Calculated properties

At the HSE06 level, barium strontium iridium oxide (Ba3SrIr2O9) in P-3m1 shows a computed E_gap of 0.00 eV.
According to HSE06, scandium sulfide (ScS4) in P4/mcc has a computed E_gap of 0.00 eV.
According to HSE06, AgZn2GaO4 in I-42m has a computed E_gap of 1.62 eV.
According to HSE06, aluminum tantalum carbide (Al2TaC2) in C2/m (atomic ordering with Immm symmetry) has a computed E_gap of 0.00 eV.